formula & method & remark & standard deviation over sites of the energy as a hydroxyl beside two trapped electrons less that as a hydride (charge -1) [eV] \\
\hline
interstitial H in amorphous Sn-Zn oxide (Sn:Zn = 1:1) & r2SCAN meta-GGA & a learned potential made the glass; not checked against measurements; some of its traps are shallow in r2SCAN, and may ionise in a larger cell & 0.27 \\
H interstitial in 1:2:4 (Ga:Sn:Zn) amorphous Ga-Sn-Zn oxide & HSE06 hybrid DFT & a learned potential made the glass; not checked against measurements & 0.43 \\
interstitial H in non-crystalline In-Y oxide of metal ratio In:Y = 5:1 & HSE06 hybrid DFT & a learned potential made the glass; not checked against measurements; some of its traps are shallow in r2SCAN, and may ionise in a larger cell & 0.36 \\